First-principles data

* CoCuSnBi [P3m1]: DFT-LDA density of states within about 0.2 eV of the Fermi level 0.651 states/eV per atom, mean Fermi velocity 4.756 10⁵ m/s
* MgAgAs-type NiErSb: GGA-PBEsol density of states within about 0.2 eV of the Fermi level 2.609 states/eV per atom, mean Fermi velocity 0.533 10⁵ m/s, spin polarisation near the Fermi level -92.55 %, largest spin moment on one atom 2.658 μB
* YCoGa [P-62m], (10-10) surface, 17.9 Å film: r²SCAN density of states within about 0.2 eV of the Fermi level 0.784 states/eV per atom
* Pt$_2$SrGe [P6$_3$/mmc, hexagonal]: GGA-PBEsol density of states within about 0.2 eV of the Fermi level 0.468 states/eV per atom
* GaAg$_2$Ca [R-3m, rhombohedral], (10-10) surface, 6.5 Å thick: r²SCAN+D3(BJ) density of states within about 0.2 eV of the Fermi level 0.506 states/eV per atom
* InRu$_4$Hf$_5$ [P4/mmm, tetragonal], (110) surface, 4.5 Å thick: r²SCAN+SOC (remark: doubtful) density of states within about 0.2 eV of the Fermi level 0.733 states/eV per atom
* Zn$_2$Ni$_6$Ge [P-62m, hexagonal]: vdW-DF2 density of states within about 0.2 eV of the Fermi level 0.705 states/eV per atom
* CrMoAs2 [Pmc21], (010) surface, 6.2 Å film: DFT-LDA density of states within about 0.2 eV of the Fermi level 0.836 states/eV per atom
* Al$_3$Ag$_5$, (100)-oriented film, ~9 Å thick ({103} of the parent tetragonal lattice), outermost Ag replaced by Pd: HSE12 (remark: doubtful) density of states within about 0.2 eV of the Fermi level 0.263 states/eV per atom
* NbSi$_2$C$_3$ [Imm2, orthorhombic], (010) surface, 9.7 Å thick: v2-sregTM density of states within about 0.2 eV of the Fermi level 0.261 states/eV per atom
* Mo$_3$Nb$_2$Ti [P4/mmm, tetragonal], (101) surface, 12.0 Å thick: r²SCAN density of states within about 0.2 eV of the Fermi level 1.037 states/eV per atom
* VCsSSe$_2$ [P-1, triclinic]: SOGGA density of states within about 0.2 eV of the Fermi level 0.267 states/eV per atom, spin polarisation near the Fermi level -18.02 %, largest spin moment on one atom 0.863 μB
* ScPt2Zn2Ga2 [R-3m], (0001) surface, 6.9 Å film: HSE density of states within about 0.2 eV of the Fermi level 0.405 states/eV per atom
* InPt$_2$Ca$_2$ [C2/c, monoclinic], (100) surface, 4.8 Å thick: r²SCAN+SOC density of states within about 0.2 eV of the Fermi level 0.534 states/eV per atom
* potassium hexachloroniobate(IV) [P-3m1, trigonal]: r²SCAN density of states within about 0.2 eV of the Fermi level 1.085 states/eV per atom
* Al$_2$ZnSc$_3$ [P4/mmm, tetragonal]: DFT-LDA density of states within about 0.2 eV of the Fermi level 0.546 states/eV per atom
* Cu$_3$Ir [P6$_3$/mmc, hexagonal]: optB88-vdW density of states within about 0.2 eV of the Fermi level 0.890 states/eV per atom
* Pt$_7$Ti [I4/mmm, tetragonal]: DFT-LDA density of states within about 0.2 eV of the Fermi level 0.898 states/eV per atom
* AgMgSr$_6$ [I4/mmm, tetragonal], (100) surface, 5.7 Å thick: r²SCAN (remark: doubtful) density of states within about 0.2 eV of the Fermi level 1.178 states/eV per atom
* PdPt$_2$Co [P4/mmm, tetragonal], (110) surface, 7.6 Å thick: r²SCAN density of states within about 0.2 eV of the Fermi level 0.904 states/eV per atom, spin polarisation near the Fermi level -36.13 %, largest spin moment on one atom 2.321 μB
* SnSc$_5$Te$_5$ [C2/m, monoclinic], (100) surface, 12.2 Å thick: GGA-PBEsol density of states within about 0.2 eV of the Fermi level 0.362 states/eV per atom
* VSnS2Se2 [P2/m], sheet, 2 layers: rev-vdW-DF2 (remark: doubtful: the cells may differ in a second way, such as a distortion that only some of them made, so their differences needn't come from the stated change) density of states within about 0.2 eV of the Fermi level 0.525 states/eV per atom, spin polarisation near the Fermi level 45.66 %, largest spin moment on one atom 0.813 μB
* Ag$_2$YLa [Fm-3m, cubic], (110) surface, 5.2 Å thick: r²SCAN+SOC density of states within about 0.2 eV of the Fermi level 1.255 states/eV per atom
* ordered Ba$_{0.75}$Sr$_{0.25}$ [C2/m, monoclinic], (100) surface, 15.3 Å thick: HSE density of states within about 0.2 eV of the Fermi level 1.042 states/eV per atom
* NiRu$_4$ [Immm, orthorhombic], (001) surface, 13.1 Å thick: DFT-LDA density of states within about 0.2 eV of the Fermi level 1.137 states/eV per atom
* ScMnGe [P4/nmm]: GGA-PBEsol density of states within about 0.2 eV of the Fermi level 0.673 states/eV per atom, spin polarisation near the Fermi level -17.97 %, shear modulus (Hill average) 65.57 GPa, Young's modulus (Hill average) 165.9 GPa, elastic constant C11 173.8 GPa, elastic constant C12 106.8 GPa
* Pt$_5$W [Cmmm, orthorhombic], (010) surface, 17.6 Å thick: GGA-PBEsol density of states within about 0.2 eV of the Fermi level 1.061 states/eV per atom
* GaMg$_4$Ba$_5$ [P4/mmm, tetragonal], (101) surface, 8.1 Å thick: DFT-LDA (remark: doubtful) density of states within about 0.2 eV of the Fermi level 1.127 states/eV per atom
* OsSrO$_3$ [C2/m, monoclinic]: MS-B86bl density of states within about 0.2 eV of the Fermi level 0.287 states/eV per atom
* AlAu$_2$Ca [R-3m, rhombohedral], (11-20) surface, 4.5 Å thick: SG4 (remark: doubtful) density of states within about 0.2 eV of the Fermi level 0.340 states/eV per atom
* Y3NiIn5, (10-10) film, about 13 Å thick (on the ordered crystal's own axes): TASK density of states within about 0.2 eV of the Fermi level 0.393 states/eV per atom
* ZnCoMn$_2$ [P4mm, tetragonal]: r²SCAN density of states within about 0.2 eV of the Fermi level 0.699 states/eV per atom, mean Fermi velocity 2.396 10⁵ m/s, spin polarisation near the Fermi level 26.22 %, largest spin moment on one atom 2.997 μB